gas-phase conversion of Ti(CH3)Cl3 to TiCl4 via protonolysis by HCl with release of CH4
functional: ωB97X-D3(BJ)
Ti-Cl distance (new bond in the first product): 2.16 Å
Ti-Cl Mayer bond order (new bond in the first product): 1.20
Hirshfeld charge on the Ti in the first product: 0.42 e
H-C distance (new bond in the second product): 1.10 Å
H-C Mayer bond order (new bond in the second product): 1.00

transition structure for gas-phase silyl-group transfer between TiCl4 and Si2H6 to form Ti(SiH3)Cl3 and SiH3Cl, singlet path
functional: ωB97X-D3(BJ)
Ti-Cl distance (breaking bond): 2.44 Å
Ti-Cl Mayer bond order (breaking bond): 0.61
Si-Si distance (breaking bond): 2.63 Å
Si-Si Mayer bond order (breaking bond): 0.43
Ti-Si distance (forming bond): 2.56 Å
Ti-Si Mayer bond order (forming bond): 0.72

the gas-phase protolysis TiI4 + HCl → TiClI3 + HI
functional: ωB97X-D3(BJ)
Ti-Cl distance (new bond in the first product): 2.15 Å
Ti-Cl Mayer bond order (new bond in the first product): 1.23
Hirshfeld charge on the Ti in the first product: 0.23 e
H-I distance (new bond in the second product): 1.61 Å
H-I Mayer bond order (new bond in the second product): 0.99

the gas-phase ligand exchange TiBr4 + Al(CH3)2Cl → TiBr3Cl + Al(CH3)2Br
functional: ωB97X-D3(BJ)
Ti-Cl distance (new bond in the first product): 2.15 Å
Ti-Cl Mayer bond order (new bond in the first product): 1.23
Hirshfeld charge on the Ti in the first product: 0.33 e
Al-Br distance (new bond in the second product): 2.27 Å
Al-Br Mayer bond order (new bond in the second product): 1.12
Hirshfeld charge on the Al in the second product: 0.55 e

gaseous TiClI⁺, doublet, cation of: chloroiodotitanium
functional: ωB97X-D3(BJ)
Ti-Cl distance: 2.123 Å
Ti-I distance: 2.452 Å
Cl-Ti-I angle: 122 degrees

the product complex of the gas-phase ligand exchange TiCl4 + Al(N(CH3)2)3 → Ti(N(CH3)2)Cl3 + Al(N(CH3)2)2Cl, singlet
functional: ωB97X-D3(BJ)
Ti-Cl distance (bond that the reaction breaks): 4.04 Å
Ti-Cl Mayer bond order (bond that the reaction breaks): 0.00
Al-N distance (bond that the reaction breaks): 3.61 Å
Al-N Mayer bond order (bond that the reaction breaks): 0.00
Ti-N distance (bond that the reaction forms): 1.81 Å
Ti-N Mayer bond order (bond that the reaction forms): 1.35

insertion TiCl4(g) + SiH2(g) → Ti(SiH2Cl)Cl3(g)
functional: ωB97X-D3(BJ)
Ti-Cl distance (broken bond, in the product): 3.67 Å
Ti-Cl Mayer bond order (broken bond, in the product): 0.05
Ti-Si distance (new bond in the product): 2.50 Å
Ti-Si Mayer bond order (new bond in the product): 0.94
Si-Cl distance (new bond in the product): 2.05 Å
Si-Cl Mayer bond order (new bond in the product): 1.13

gaseous TiCl2(NEt2), name: dichloro(diethylamido)titanium
functional: ωB97X-D3(BJ)
Ti-Cl distance (center to ligand): 2.235 Å
Ti-N distance: 1.852 Å
Cl-Ti-Cl angle: 123 degrees
Cl-Ti-N angle: 118 degrees

gaseous TiCl2(NMe2)2⁺, doublet, cation of: dichlorobis(dimethylamido)titanium
functional: ωB97X-D3(BJ)
Ti-Cl distance (center to ligand): 2.166 Å
shortest Ti-N distance (center to ligand): 1.850 Å
longest Ti-N distance (center to ligand): 1.996 Å
Cl-Ti-Cl angle: 117 degrees
smallest Cl-Ti-N angle: 108 degrees
largest Cl-Ti-N angle: 113 degrees

gas-phase ligand exchange between TiI4 and BCl3 to form TiClI3 and BCl2I
functional: ωB97X-D3(BJ)
Ti-Cl distance (new bond in the first product): 2.15 Å
Ti-Cl Mayer bond order (new bond in the first product): 1.23
Hirshfeld charge on the Ti in the first product: 0.23 e
B-I distance (new bond in the second product): 2.11 Å
B-I Mayer bond order (new bond in the second product): 1.32
Hirshfeld charge on the B in the second product: 0.11 e

gaseous TiCl⁺, triplet, cation of: titanium monochloride
functional: ωB97X-D3(BJ)
Ti-Cl distance: 2.174 Å

the gas-phase insertion TiCl4 + SiF2 → Ti(SiClF2)Cl3
functional: ωB97X-D3(BJ)
Ti-Cl distance (reacting bond in the first reactant): 2.16 Å
Ti-Cl Mayer bond order (reacting bond in the first reactant): 1.20
Hirshfeld charge on the Ti in the first reactant: 0.42 e

the transition state of the gas-phase ligand exchange TiCl4 + SiH2I2 → TiCl3I + SiH2ClI, singlet path
functional: ωB97X-D3(BJ)
Ti-Cl distance (breaking bond): 2.49 Å
Ti-Cl Mayer bond order (breaking bond): 0.58
Si-I distance (breaking bond): 2.71 Å
Si-I Mayer bond order (breaking bond): 0.64
Ti-I distance (forming bond): 2.68 Å
Ti-I Mayer bond order (forming bond): 0.85

the gas-phase insertion TiCpCl3 + SiCl2 → Ti(SiCl3)CpCl2
functional: ωB97X-D3(BJ)
Ti-Cl distance (reacting bond in the first reactant): 2.21 Å
Ti-Cl Mayer bond order (reacting bond in the first reactant): 1.14
Hirshfeld charge on the Ti in the first reactant: 0.35 e

gaseous TiCl4(SMe2)
functional: PBE0-D3(BJ)
Ti-Cl distance (centre to ligand): 2.196 Å
Ti-S distance (centre to ligand): 2.672 Å
intrinsic atomic orbital charge on the central Ti: 1.16 e
Bader charge on the central Ti: 2.08 e

product complex of the gas-phase ligand exchange TiCpCl3 + BH3 → TiHCpCl2 + BH2Cl, singlet
functional: ωB97X-D3(BJ)
Ti-Cl distance (bond that the reaction breaks): 3.76 Å
Ti-Cl Mayer bond order (bond that the reaction breaks): 0.04
B-H distance (bond that the reaction breaks): 1.27 Å
B-H Mayer bond order (bond that the reaction breaks): 0.58
Ti-H distance (bond that the reaction forms): 1.85 Å
Ti-H Mayer bond order (bond that the reaction forms): 0.36

gas-phase ligand exchange between Ti(CH3)Cl3 and BH3 to form TiH(CH3)Cl2 and BH2Cl
functional: ωB97X-D3(BJ)
Ti-Cl distance (reacting bond in the first reactant): 2.17 Å
Ti-Cl Mayer bond order (reacting bond in the first reactant): 1.15
Hirshfeld charge on the Ti in the first reactant: 0.45 e
B-H distance (reacting bond in the second reactant): 1.20 Å
B-H Mayer bond order (reacting bond in the second reactant): 0.98
Hirshfeld charge on the B in the second reactant: 0.18 e

gas-phase ligand exchange between TiCl4 and Al(C2H5)3 to form Ti(C2H5)Cl3 and Al(C2H5)2Cl
functional: ωB97X-D3(BJ)
Ti-Cl distance (reacting bond in the first reactant): 2.16 Å
Ti-Cl Mayer bond order (reacting bond in the first reactant): 1.20
Hirshfeld charge on the Ti in the first reactant: 0.42 e
Al-C distance (reacting bond in the second reactant): 1.96 Å
Al-C Mayer bond order (reacting bond in the second reactant): 1.03
Hirshfeld charge on the Al in the second reactant: 0.57 e

gas-phase ligand exchange between TiF4 and AlCl3 to form TiClF3 and AlCl2F
functional: ωB97X-D3(BJ)
Ti-Cl distance (new bond in the first product): 2.17 Å
Ti-Cl Mayer bond order (new bond in the first product): 1.12
Hirshfeld charge on the Ti in the first product: 0.74 e
Al-F distance (new bond in the second product): 1.64 Å
Al-F Mayer bond order (new bond in the second product): 1.15
Hirshfeld charge on the Al in the second product: 0.64 e

gaseous TiCl2(OiPr)2
functional: PBE0-D3(BJ)
Ti-Cl distance (centre to ligand): 2.219 Å
shortest Ti-O distance (centre to ligand): 1.734 Å
longest Ti-O distance (centre to ligand): 1.748 Å
intrinsic atomic orbital charge on the central Ti: 1.34 e
Bader charge on the central Ti: 2.21 e

gaseous TiCl2Br⁺, singlet, cation of: bromodichlorotitanium
functional: ωB97X-D3(BJ)
Ti-Cl distance (center to ligand): 2.097 Å
Ti-Br distance: 2.235 Å
Br-Ti-Cl angle: 112 degrees
Cl-Ti-Cl angle: 113 degrees

gaseous TiCl3(NSi2H6)⁻, doublet, anion of: trichloro(disilylamido)titanium
functional: ωB97X-D3(BJ)
Ti-Cl distance (center to ligand): 2.292 Å
Ti-N distance: 1.955 Å
smallest Cl-Ti-Cl angle: 108 degrees
largest Cl-Ti-Cl angle: 117 degrees
smallest Cl-Ti-N angle: 105 degrees
largest Cl-Ti-N angle: 110 degrees

gaseous TiCl(OMe)3, name: chlorotrimethoxotitanium
functional: ωB97X-D3(BJ)
Ti-Cl distance: 2.241 Å
Ti-O distance (center to ligand): 1.771 Å
Cl-Ti-O angle: 110 degrees
O-Ti-O angle: 109 degrees

gaseous TiCl(OMe)⁻, doublet, anion of: chloro(methoxo)titanium
functional: ωB97X-D3(BJ)
Ti-Cl distance: 2.325 Å
Ti-O distance: 1.828 Å
Cl-Ti-O angle: 179 degrees

gaseous TiCl(NH2)⁻, doublet, anion of: amidochlorotitanium
functional: ωB97X-D3(BJ)
Ti-Cl distance: 2.325 Å
Ti-N distance: 1.948 Å
Cl-Ti-N angle: 156 degrees

transition structure for gas-phase silyl-group transfer between Ti(CH3)Cl3 and Si2H6 to form Ti(SiH3)(CH3)Cl2 and SiH3Cl, singlet path
functional: ωB97X-D3(BJ)
Ti-Cl distance (breaking bond): 2.43 Å
Ti-Cl Mayer bond order (breaking bond): 0.60
Si-Si distance (breaking bond): 2.65 Å
Si-Si Mayer bond order (breaking bond): 0.42
Ti-Si distance (forming bond): 2.53 Å
Ti-Si Mayer bond order (forming bond): 0.71